Computed values

- free-standing 6-cation-layer (0001) slab of hexagonal P-3m1 La2O3, indexed on a 3.9 × 3.9 × 6.1 Å cell, 2×2 cell, bare, doped with 1 Si for La and 1 N for O per 53 Å² cell, dopants in the middle layers: r2SCAN+rVV10 (remark: not checked against measurements) mean change on doping in the bond vectors of cation layer 1 (counted from the surface, mean of both faces) 0.17 Å, mean change on doping in the bond vectors of cation layer 2 (counted from the surface, mean of both faces) 0.19 Å, mean change on doping in the bond vectors of cation layer 3 (counted from the surface, mean of both faces) 0.39 Å